Computed values

N substituting for O close to the interface between amorphous Al2O3 and bixbyite In2O3(001) (2.5 Å into the bixbyite In2O3 from interface 1) was studied in HISS (remark: one site in one model; shallow levels aren't counted), where its stable charge with the Fermi level at the VBM of bixbyite In2O3 equals 3 e and its stable charge with the Fermi level at the CBM of bixbyite In2O3 equals -1 e.